Task: estimate the DFT-PBEsol result for a sheet of HfZr3S12.
Answer: average nearest-neighbor distance 2.334 angstrom, vertical distance between the top and bottom atoms 5.855 angstrom, a-axis lattice constant 7.187 angstrom, b 10.14 angstrom, Zr–neighbour distance averaged over the 8 closest atoms 2.618 angstrom and Hf–neighbour distance averaged over the 8 closest atoms 2.601 angstrom

Q: What does DFT-PBE give for the (001) surface plane of monoclinic ordered Zr$_{0.5}$Ti$_{0.5}$O$_2$ (P2/c) (10.3 Å film)?
A: The average nearest-neighbor distance is 1.936 angstrom, the slab thickness d between the centres of the outermost atoms is 8.766 angstrom and the closest atom–atom distance is 1.785 angstrom.

Task: estimate the DFT-PBE result for the (100) surface plane of tetragonal ordered Zr$_{0.5}$Hf$_{0.5}$O$_2$ (I-4m2) (8.0 Å film).
Answer: average nearest-neighbor distance 2.004 angstrom and closest atom–atom distance 1.931 angstrom

Q: What does DFT-PBEsol give for the (001) surface plane of orthorhombic Ti$_4$VCN$_4$ (Immm) (14.9 Å film)?
A: The average nearest-neighbor distance is 2.054 angstrom, the slab thickness d between the centres of the outermost atoms is 13.31 angstrom and the closest atom–atom distance is 1.952 angstrom.

Q: What does DFT-r2SCAN give for the (001) surface plane of α-cristobalite GeO$_2$ (P4$_1$2$_1$2) (7.2 Å film)?
A: The average nearest-neighbor distance is 1.710 angstrom, the slab thickness d between the centres of the outermost atoms is 6.351 angstrom and the closest atom–atom distance is 1.628 angstrom.

Task: estimate the DFT-PBEsol result for the (110) surface plane of tetragonal CrSi$_2$ (I4/mmm) (8.6 Å film) (remark: doubtful).
Answer: average nearest-neighbor distance 2.409 angstrom, slab thickness d between the centres of the outermost atoms 6.538 angstrom and closest atom–atom distance 2.379 angstrom

Q: What does DFT-PBEsol give for the (100) surface of rutile CrO2 (P42/mnm) (8.8 Å film)?
A: The average nearest-neighbor distance is 1.822 angstrom, the slab thickness d between the centres of the outermost atoms is 8.387 angstrom and the closest atom–atom distance is 1.760 angstrom.

Task: estimate the DFT-PBEsol result for a (010) film of TiAl2 (about 12 Å thick, with Ir for the outermost Al).
Answer: average nearest-neighbor distance 2.668 angstrom, vertical distance between the top and bottom atoms 10.20 angstrom and distance from a substituent to the closest unsubstituted atom of the slab 2.559 angstrom

Q: What does DFT-PBE give for the (010) surface plane of monoclinic ordered Zr$_{0.5}$Ti$_{0.5}$Si$_2$ (P2$_1$/m) (7.3 Å film)?
A: The average nearest-neighbor distance is 2.490 angstrom, the slab thickness d between the centres of the outermost atoms is 5.665 angstrom and the closest atom–atom distance is 2.381 angstrom.

Q: What does r2SCAN+D3(BJ) give for a 2D sheet of monoclinic ordered Sn$_{0.75}$Ge$_{0.25}$S$_2$ (P2/m) (1 layer)?
A: The average nearest-neighbor distance is 2.499 angstrom, the vertical distance between the top and bottom atoms is 3.020 angstrom, the a-axis lattice constant is 3.597 angstrom and the b is 12.46 angstrom.

Q: What does DFT-PBEsol give for the (110) surface plane of orthorhombic FePt$_2$Ni (Pmmm) (6.5 Å film)?
A: The average nearest-neighbor distance is 2.578 angstrom, the slab thickness d between the centres of the outermost atoms is 4.257 angstrom and the closest atom–atom distance is 2.561 angstrom.

Q: What does DFT-PBEsol give for the (001) surface plane of B1 ZnO (14.9 Å film)?
A: The average nearest-neighbor distance is 2.126 angstrom, the slab thickness d between the centres of the outermost atoms is 12.86 angstrom and the closest atom–atom distance is 2.105 angstrom.

Q: What does DFT-PBEsol give for the (0001) surface plane of hcp Zn (21.6 Å film)?
A: The average nearest-neighbor distance is 2.612 angstrom, the slab thickness d between the centres of the outermost atoms is 19.05 angstrom and the closest atom–atom distance is 2.612 angstrom.

Q: What does DFT-PBE give for the (110) surface of Mn2ZnAl (P4/mmm) (5.8 Å film)?
A: The average nearest-neighbor distance is 2.605 angstrom, the slab thickness d between the centres of the outermost atoms is 4.107 angstrom and the closest atom–atom distance is 2.585 angstrom.

Q: What does DFT-PBE give for the (100) surface plane of monoclinic Sc$_5$AlN$_6$ (C2/m) (6.7 Å film)?
A: The average nearest-neighbor distance is 2.145 angstrom, the slab thickness d between the centres of the outermost atoms is 4.356 angstrom and the closest atom–atom distance is 2.107 angstrom.

Task: estimate the DFT-PBEsol result for the (010) surface of Li2AgCl3 (Immm) (7.9 Å film).
Answer: average nearest-neighbor distance 2.525 angstrom, slab thickness d between the centres of the outermost atoms 5.391 angstrom and closest atom–atom distance 2.423 angstrom

Task: estimate the DFT-PBE result for the (101) surface plane of tetragonal W$_2$B (I4/mcm) (7.3 Å film).
Answer: average nearest-neighbor distance 2.292 angstrom, slab thickness d between the centres of the outermost atoms 5.606 angstrom and closest atom–atom distance 2.130 angstrom

Task: estimate the r2SCAN+D3(BJ) result for a sheet of In2Te5 (Cmc21) (2 layers).
Answer: average nearest-neighbor distance 2.813 angstrom, vertical distance between the top and bottom atoms 11.03 angstrom and average spacing between adjacent layers 6.862 angstrom

Task: estimate the DFT-PBEsol result for the (010) surface plane of orthorhombic ordered K$_{0.8}$Na$_{0.2}$Cl (Immm) (12.3 Å film).
Answer: average nearest-neighbor distance 3.003 angstrom, slab thickness d between the centres of the outermost atoms 9.418 angstrom and closest atom–atom distance 2.840 angstrom

Q: What does PBE+D3(BJ) give for a 2D sheet of orthorhombic ordered W$_{0.5}$Mo$_{0.5}$Te$_2$ (Pmn2$_1$) (2 layers)?
A: The average nearest-neighbor distance is 2.734 angstrom, the vertical distance between the top and bottom atoms is 10.95 angstrom and the average spacing between adjacent layers is 6.804 angstrom.

Task: estimate the DFT-PBE result for the (010) surface of Y2ScInN4 (Cm) (5.1 Å film).
Answer: average nearest-neighbor distance 2.200 angstrom, slab thickness d between the centres of the outermost atoms 3.446 angstrom and closest atom–atom distance 1.977 angstrom

Q: What does DFT-r2SCAN give for the (11-20) surface plane of rhombohedral AlNbN$_2$ (R-3m) (5.8 Å film)?
A: The average nearest-neighbor distance is 1.965 angstrom, the slab thickness d between the centres of the outermost atoms is 4.303 angstrom and the closest atom–atom distance is 1.858 angstrom.

Task: estimate the DFT-PBEsol result for the (001) surface plane of rock-salt InP (Fm-3m) (16.4 Å film).
Answer: average nearest-neighbor distance 2.696 angstrom, slab thickness d between the centres of the outermost atoms 13.80 angstrom and closest atom–atom distance 2.687 angstrom

Q: What does DFT-PBEsol give for the (110) surface plane of L10 NiCu (3.5 Å film)?
A: The average nearest-neighbor distance is 2.389 angstrom, the slab thickness d between the centres of the outermost atoms is 1.769 angstrom and the closest atom–atom distance is 2.346 angstrom.

Q: What does DFT-PBE give for the (11-20) surface plane of hexagonal Al$_4$P$_2$S$_3$ (P-6m2) (15.1 Å film)?
A: The average nearest-neighbor distance is 2.305 angstrom, the slab thickness d between the centres of the outermost atoms is 15.74 angstrom and the closest atom–atom distance is 2.194 angstrom.

Q: What does DFT-PBEsol give for the (001) surface plane of C49 HfSi$_2$ (9.1 Å film)?
A: The average nearest-neighbor distance is 2.526 angstrom, the slab thickness d between the centres of the outermost atoms is 7.551 angstrom and the closest atom–atom distance is 2.376 angstrom.

Q: What does DFT-PBEsol give for the (100) surface plane of tetragonal RuO$_2$ (P4$_2$/mnm) (4.5 Å film)?
A: The average nearest-neighbor distance is 1.888 angstrom, the slab thickness d between the centres of the outermost atoms is 3.960 angstrom and the closest atom–atom distance is 1.885 angstrom.

Task: estimate the DFT-PBEsol result for the (001) surface of HfTiSi4 (P2/c) (6.3 Å film).
Answer: average nearest-neighbor distance 2.445 angstrom, slab thickness d between the centres of the outermost atoms 5.846 angstrom and closest atom–atom distance 2.370 angstrom

Task: estimate the DFT-PBE result for a (100) slab of WP (about 9 Å thick, with N for the outermost P).
Answer: average nearest-neighbor distance 2.228 angstrom, vertical distance between the top and bottom atoms 7.663 angstrom and distance from a substituent to the closest unsubstituted atom of the slab 1.932 angstrom

Q: What does DFT-PBE give for the (110) surface plane of stishovite (SiO$_2$) (P4$_2$/mnm) (12.0 Å film)?
A: The average nearest-neighbor distance is 1.739 angstrom, the slab thickness d between the centres of the outermost atoms is 11.44 angstrom and the closest atom–atom distance is 1.678 angstrom.

Q: What does DFT-r2SCAN give for the (010) surface plane of monoclinic ZnSnAsP (Cc) (8.1 Å film)?
A: The average nearest-neighbor distance is 2.414 angstrom, the slab thickness d between the centres of the outermost atoms is 6.577 angstrom and the closest atom–atom distance is 2.321 angstrom.

Q: What does DFT-PBEsol give for the (11-20) surface plane of trigonal InAlCO (P3m1) (5.1 Å film)?
A: The average nearest-neighbor distance is 1.925 angstrom, the slab thickness d between the centres of the outermost atoms is 3.687 angstrom and the closest atom–atom distance is 1.779 angstrom.